DFT results

Cu2I4BrCl in Pm was studied in DD-PBE0, where its theoretical band gap E_g equals 1.28 eV. Within PBEsol+DMFT, the tetragonal RhCo2Ni2Al5 (101) surface in #123 (5.6 Å film) is found to have a theoretical band gap E_g of 0.00 eV. Within PBEsol, the tetragonal ordered Ge0.25Si0.75 (110) surface in #122 (7.8 Å film, hydrogen-capped) is found to have a theoretical band gap E_g of 1.10 eV. Within r²SCAN, the trigonal CsNaPH (11-20) surface in #156 (15.2 Å film) is found to have a theoretical band gap E_g of 1.21 eV.